First-principles data

Compound	Symmetry	Case	Functional	ΔE_sub [eV]
NbW₄CN₄	P3m1	O substitutional on N (site 2 of 4), 1 in 16	DFT (PBEsol)	-0.21
Ca₈As₅S	I4̄	Al substitutional on As (site 2 of 2), 1 in 10	DFT (PBEsol)	2.28